Simulation summary

According to r2SCAN, an O atom (bonded to 3 In; to 4 In without the defect; 3.74 Å from the defect) at an O vacancy holding one H (charge -1; as H on metal; the missing O was bonded to 2 In and 2 Ga; nearest metals Ga at 2.0 Å, In at 2.1 Å, In at 2.2 Å, Ga at 2.2 Å and In at 3.5 Å) in amorphous phase of In-Ga-Zn-O with 3:2:1 cation stoichiometry (remark: not checked against measurements; a learned potential made the glass; metals trap two of the electrons, and in HSE06 such forms are almost never as stable as charge +1; without the cell's charged background, about 0.2 eV higher per unit of positive charge; with the core hole its sign may differ) has an initial-state O 1s core-level binding energy shift relative to the O average in the defect-free film of -0.74 eV and an O 1s binding energy shift without final-state effects, relative to the same atom in the absence of the defect of -0.43 eV.
According to RPBE-D3//r²SCAN+rVV10, Si(OEt)4 adsorbed on a free sheet of graphene (coverage 0.77 per nm², intact) (remark: not checked against measurements) has an Ead (negative values indicate attraction to the surface) of -0.72 eV.
At the optB88-vdW//rev-vdW-DF2 level, the reaction CH3C(CH2)OH* → CH3C(CH)OH* + H* on Ru(0001) (remark: the same calculation in rev-vdW-DF2 missed its lab check) shows a forward barrier Ea,fwd, referenced to the adsorbed reactant of 0.29 eV and a transition-state energy relative to the gas-phase reactant of -1.16 eV.
According to rev-vdW-DF2, MoOCl4 on Si-terminated tetragonal MoSi2(112) (remark: the surface itself rearranges) has a ΔZPE_ads of 0.01 eV, a net Bader charge of the adsorbate of -1.49 e, an adsorbate-induced work function change, one adsorbate per 1.24 nm² of 0.84 eV and a maximum harmonic vibrational wavenumber of the adsorbate of 923 cm-1.
According to HSE06, As on Si's site next to interstitial C in diamond cubic Si [Fd-3m] (in its lowest form at each charge) has a thermodynamic transition level ε(0/-1) relative to the valence band maximum at a hydrostatic volumetric strain of -1.5% of 0.773 eV, a thermodynamic transition level ε(0/-1) relative to the valence band maximum at a hydrostatic volumetric strain of +1.5% of 0.809 eV, a (0/-1) transition level above the valence band maximum under -2% biaxial (001) in-plane strain, for the lowest-energy orientation of 0.603 eV, a (0/-1) transition level above the valence band maximum under +2% biaxial (001) in-plane strain, for the lowest-energy orientation of 0.632 eV, a (0/-1) charge transition level above the VBM at -1% strain under uniaxial stress along [110], most favorable defect orientation of 0.700 eV and a (0/-1) charge transition level above the VBM at +1% strain under uniaxial stress along [110], most favorable defect orientation of 0.754 eV.
At the r2SCAN level, an In atom (bonded to 5 O; 3.88 Å from the defect) at an O vacancy (charge +2; the missing O was bonded to 2 In and 1 Ga; nearest metals Ga at 1.9 Å, In at 2.2 Å, In at 2.2 Å, In at 3.4 Å and In at 3.8 Å) in amorphous In-Ga-Zn oxide (In:Ga:Zn = 3:1:1) (remark: such values missed their lab check, which had only other elements; a learned potential made the glass; includes a lasting rearrangement of the glass) shows a ¹¹⁵In nuclear quadrupole coupling constant (C_Q) of 228 MHz and an EFG asymmetry parameter η of 0.79.
At the transition-state theory on HSE06-D3(BJ)//r²SCAN+rVV10 level, the reaction O-TaCl4* + AlMe3 → O-TaMeCl3* + AlMe2Cl (ligand swap with a co-reactant; following O-H* + TaCl5 → O-TaCl4* + HCl; the grafted Ta is bonded to one O and one OH of the surface) on OH-terminated α-cristobalite SiO2(101), 4.9 single SiOH/nm² (1.63 nm² cell) (remark: not checked against measurements; the products lie above the transition state) shows a log k (base 10, s⁻¹) referenced to the adsorbed state, T = 100 °C of 9.1, a log k (base 10, s⁻¹) referenced to the adsorbed state, T = 200 °C of 9.7, a log k (base 10, s⁻¹) referenced to the adsorbed state, T = 300 °C of 10.1 and a log k (base 10, s⁻¹) referenced to the adsorbed state, T = 400 °C of 10.4.
At the r2SCAN level, an O atom (bonded to 3 In; 3.26 Å from the defect) at an O vacancy holding one H (charge +1; as H on metal; the missing O was bonded to 4 In; nearest metals In at 2.2 Å, In at 2.3 Å, In at 2.5 Å, In at 2.5 Å and Ga at 3.5 Å) in low-density a-InGaZnO4 model with ρ = 5.53 g·cm⁻³ (remark: not checked against measurements; a learned potential made the glass; without the cell's charged background, about 0.2 eV higher per unit of positive charge; with the core hole its sign may differ) shows an initial-state O 1s core-level binding energy shift relative to the O average in the defect-free film of -0.15 eV and an O 1s binding energy shift without final-state effects, relative to the same atom in the absence of the defect of 0.14 eV.
According to HISS, interstitial oxygen in amorphous gallium zinc oxide (Ga:Zn = 2:1) (at a site where it rests at charge 0 as a peroxide ion, with O bonded to Ga at 1.92 Å, Zn at 1.96 Å, and O bonded to Ga at 1.87 Å, Fermi level at the conduction band minimum, against ½O2) (remark: a learned potential made the glass; not checked against measurements, and a related check on crystals missed; a single hole may be bound too weakly; one site in one model; a lower form of another sort isn't counted) has a formation energy in charge state -1 of -0.63 eV.
At the rev-vdW-DF2 level, bond cleavage in Ta(CH3O)3(NH2)* yielding Ta(CH3O)3(NH)* + H* on ε-TaN(10-11) terminated by N atoms (remark: this method missed its lab check; a stray imaginary mode, so a lower structure may lie near) shows a forward barrier Ea,fwd, referenced to the adsorbed reactant of 1.06 eV.
At the r²SCAN + Boltzmann transport level, D022 Al3Hf(112) with one adsorbed C atom per cell (116 Å² surface cell) (remark: this method missed its lab check on pure metals) shows a diffusivity of surface scattering, 1 - p (0 if perfectly specular) of 0.896, a surface-scattering contribution to the resistivity–thickness product per surface, thick-film limit, averaged over current directions of 23.76 μΩ cm nm, a (ρ − ρ_bulk)·d per surface of a thick film, current parallel to [11-1] of 30.07 μΩ cm nm, a (ρ − ρ_bulk)·d per surface of a thick film, current parallel to [1-10] of 17.49 μΩ cm nm, a diffuse-scattering cross-section of a single defect of 22.3 Å² and an excess ρ·t over the clean surface for a normalized defect density of 1 nm⁻² of 5.90 μΩ cm nm.
At the HSE06 on r²SCAN geometries level, an O atom (bonded to 1 In, 1 Ga and 1 Zn; 3.34 Å from the defect) at interstitial H (charge -1; as a hydroxyl; nearest metals Ga at 2.3 Å, In at 2.4 Å, Zn at 2.7 Å, In at 2.7 Å and Zn at 2.8 Å) in amorphous phase of In-Ga-Zn-O with 2:1:2 cation stoichiometry (remark: such values missed their lab check; a learned potential made the glass; it may ionize in a larger cell; metals trap two of the electrons, and in HSE06 such forms are almost never as stable as charge +1) shows an oxygen-17 quadrupolar coupling C_Q of -5.85 MHz.
At the harmonic transition-state theory on RPBE//rev-vdW-DF2 level, CH3N(CH2)CH2CHN(CH2)CH3* → CH3NCH2CHN(CH2)CH3* + CH2* on Co/Si-terminated CoSi(100) shows a log10 of the forward rate constant in s⁻¹ at 200 °C of 3.5, a log10 of the forward rate constant in s⁻¹ at 300 °C of 5.2, a log10 of the forward rate constant in s⁻¹ at 400 °C of 6.5 and a log10(k_rev/s⁻¹) at 300 °C, per site at unit coverages of 0.9.
According to scalar-relativistic ωB97M-V, a neutral K atom interacting with a neutral Kr atom in vacuum (lowest electronic state found, classical scattering by the repulsive part of the potential, by centre-of-mass energy) (remark: not checked against measurements) has a momentum-transfer cross section at 100 eV of 4.56 Å², a momentum-transfer cross section at 300 eV of 2.54 Å², a momentum-transfer cross section at 1000 eV of 1.20 Å² and a momentum-transfer cross section at 3000 eV of 0.576 Å².
At the r²SCAN-D4//ωB97X-D3(BJ) level, the gas-phase ion-pair formation e⁻ + ZrCpF3 → ZrCpF2⁺ + F⁻ + e⁻ (remark: not checked against measurements) shows a thermodynamic threshold energy at 0 K of 9.95 eV.
According to LAK ΔSCF on r²SCAN geometries, an O atom (neighbours Zn at 1.92 Å (which has 4 O), Zn at 1.98 Å (4 O), In at 2.18 Å (6 O), In at 2.20 Å (6 O)) in amorphous InZnO_x (In/Zn = 1/5) (defect-free, quenched sample 1) (remark: not checked against measurements; a learned potential made the glass) has an O 1s chemical shift in binding energy, referenced to the average of all O sites in the defect-free film of -0.23 eV.
At the RPBE on r²SCAN geometries level, the Mo vacancy at the top of the slip by 1/2[1-11] on (110) in Mo (molybdenum) [Im-3m, #229] (remark: not checked against measurements) shows an E_seg at the site nearest the fault plane, negative for binding of -0.668 eV.
According to ωB97M-V//ωB97X-D3(BJ), gaseous NiI(NH2) (name: amidoiodonickel) (remark: the singlet is spin-contaminated, so the true gap is probably about twice this) has an Eel(S = 0) − Eel(S = 1) of 0.52 eV.
According to rev-vdW-DF2, WCl6 on Si-terminated tetragonal WSi2(112) (remark: some starts fell apart, so it may be short-lived) has a nearest surface Si distance from adsorbate Cl of 2.17 angstrom and a longest W-Cl bond length in the adsorbate of 2.76 angstrom.
According to r2SCAN, an O atom (bonded to 3 Zn; to 1 Ga and 3 Zn without the defect; 3.91 Å from the defect) at interstitial H (charge -1; as a hydroxyl; nearest metals Zn at 2.4 Å, Zn at 2.6 Å, Ga at 2.7 Å, In at 2.8 Å and In at 2.8 Å) in amorphous phase of In-Ga-Zn-O with 4:2:3 cation stoichiometry (remark: not checked against measurements; a learned potential made the glass; metals trap two of the electrons, and in HSE06 such forms are almost never as stable as charge +1; without the cell's charged background, about 0.2 eV higher per unit of positive charge; with the core hole its sign may differ) has an initial-state O 1s core-level binding energy shift relative to the O average in the defect-free film of -0.30 eV and an O 1s binding energy shift without final-state effects, relative to the same atom in the absence of the defect of -1.71 eV.
At the PBEsol level, Os on W's site at the 1/2⟨111⟩ edge dislocation in W (wolfram) [Im-3m, #229] (Burgers vector 1/2⟨111⟩, line along ⟨112⟩, glide plane (110), one defect per 7.7 Å of line) shows a bulk value of the shortest Os bond length of 2.74 angstrom and a Löwdin partial charge of Os in bulk material of 0.26 e.
At the rev-vdW-DF2//r²SCAN+rVV10 level, the reaction AlBr2* + F* → AlFBr2(g) at the added Al atom (originally bonded to 5 F) on α-AlF3(01-12) + 1 AlF3 (1.92 nm² cell) (remark: not checked against measurements; a state may be metastable) shows a desorption energy of the etching product of 2.56 eV.
According to ωB97M-V//ωB97X-D3(BJ), the gas-phase dissociation SiCl2(py)⁺ → SiCl2⁺ + pyridine (py: pyridine) (remark: not checked against measurements) has an energy of dissociation at 0 K of 3.36 eV.
At the RPBE//rev-vdW-DF2 level, CH2C(C)OH* → CHC(C)OH* + H* on Rh(211) shows a forward barrier Ea,fwd, referenced to the adsorbed reactant of 0.30 eV.
At the PBE0-D3(BJ)//ωB97X-D3(BJ) level, the gas-phase dissociation c-C4F8O → C4F7O (SMILES F[C]1OC(F)(F)C(F)(F)C1(F)F) + F (parent molecule: octafluorotetrahydrofuran) (remark: not checked against measurements) shows a bond dissociation energy (BDE) at 0 K of 5.01 eV.
At the PBE0-D3(BJ)//ωB97X-D3(BJ) level, the gas-phase dissociative ionization e⁻ + GaCl2(StBu) → GaCl(StBu) + Cl⁺ + 2 e⁻ (remark: not checked against measurements) shows a thermodynamic threshold energy at 0 K of 17.12 eV.
According to optB88-vdW//rev-vdW-DF2, the reaction Ir(acac)(CO)2(g) + 4 Al(CH3)3(g) → IrAl3(s) + AlH2(acac)(g) + 4 C2H2(g) + 2 CO(g) + 5 H2(g) + 4 CH4(g) (acac: acetylacetonate) (remark: this method missed its lab check, putting depositions too far uphill) has a ΔE_elec of reaction of 7.53 eV, a Gibbs reaction energy at 200 °C, all gases at 1 bar each of 0.44 eV, a Gibbs reaction energy at 300 °C, all gases at 1 bar each of -0.77 eV and a Gibbs reaction energy at 400 °C, all gases at 1 bar each of -1.98 eV.
According to transition-state theory on r²SCAN+rVV10, bis(cyclopentadienyl)ruthenium adsorbed on a full inhibitor layer of trimethoxy(propyl)silane (bound by Si(nPr)(OMe)3 → SiC5H13O2* + CH3O*; 1.7 per nm²), less one molecule per cell, on TiN (100), bare (1.78 nm² cell) (remark: not checked against measurements; with estimated vibrations) has an Arrhenius activation energy Ea,des for desorption of the intact molecule, T = 250 °C of 0.83 eV, a log10(ν_des / s⁻¹) for desorption of the intact molecule at 250 °C of 16.3, a log10(k_des/s⁻¹) for molecular desorption at 150 °C of 6.4, a log10(k_des/s⁻¹) for molecular desorption at 250 °C of 8.3 and a log10(k_des/s⁻¹) for molecular desorption at 350 °C of 9.6.
According to PBE0-D3(BJ), the gas-phase reaction ZnBr → Zn + Br has a Zn-L bond length in the reactant (L = leaving ligand, bound through Br) of 2.284 angstrom, a total bond order to the leaving ligand (Wiberg-Mayer analysis) of 0.55, a relaxed force constant of the breaking bond of 157 N/m, a net charge on the dissociating ligand in the undissociated reactant from Bader analysis of -0.52 e and an electronic dissociation energy to unrelaxed fragments of 186 kJ/mol.
According to r²SCAN on HSE06 geometries, Fe on Zr's site in monoclinic ZrO2 [P21/c] (charge -1, spin 5/2, about C1 symmetry, nucleus: O with 2 Zr at 2.03 to 2.04 Å and 1 Fe at 2.05 Å, 2.05 Å from the atom with the most spin) (remark: in a test radical the isotropic part was over 25% off the all-electron value) has a ¹⁷O isotropic hyperfine coupling constant of -12.8 MHz and a uniaxial hyperfine constant b of the oxygen-17 nucleus (A∥ = a + 2b) of -3.67 MHz.
According to PBEsol on r²SCAN+rVV10 geometries, a polar o-phase (Pca21) HfO2 (011) film with 8 layers of metal ions and vacuum on both sides (polar axis c, at -1.5% biaxial strain, bare, faces named by its polarization as cut) (remark: not checked against measurements; the film left that phase as it relaxed, and what it became depends on the search) has a (E_slab − N·E_bulk)/(2A), with E_bulk at the same strain as the slab of 1.312 J/m2, a relative energy (unstrained monoclinic P21/c bulk taken as zero) of 447.5 meV per cation and an E_vac at the face with positive polarisation charge referenced to E_vac at the face with negative polarisation charge of 0.00 eV.
At the rev-vdW-DF2 level, the reaction SiH3OC(CH3)(CHC(CH3)(O))* → acac* + SiH3* on Cu(111) (acac: acetylacetonate) (remark: it probably has a faster way to split) shows an O–Si distance in the transition state, breaking bond of 2.44 angstrom, a ν_imag of the transition state (magnitude, slab frozen) of 142 cm-1, a q_Bader(ads) at the TS of -0.40 e and a ZPE correction to Ea,fwd of -0.02 eV.